Simulation summary

GaAuI4 (P2/c) was studied in optB86b-vdW, where its energy of formation equals -0.25 eV/atom.

Within r2SCAN meta-GGA, FeCa6Sb2 (P-62m) is found to have an energy of formation of -0.54 eV/atom.

In3GaN4 (Cm) was studied in HSE06 hybrid DFT, where its energy of formation equals -0.04 eV/atom.

RuY3O6 (R-3) was studied in r2SCAN meta-GGA, where its energy of formation equals -3.14 eV/atom.

GaTi3C (Pm-3m) was studied in r2SCAN meta-GGA, where its energy of formation equals -0.70 eV/atom.

ScMnPt2 (P4/mmm) was studied in r2SCAN meta-GGA, where its energy of formation equals -1.05 eV/atom.

Within revTPSS, C15 LaOs2 (Fd-3m) is found to have an energy of formation of 0.06 eV/atom.

Co (Fm-3m) was studied in r2SCAN+rVV10, where its energy of formation equals 0.00 eV/atom. Experiment gives Co (Fm-3m) a formation enthalpy of 0.11 kcal/mol (face-centered cubic, 298 K, relative to hexagonal Co).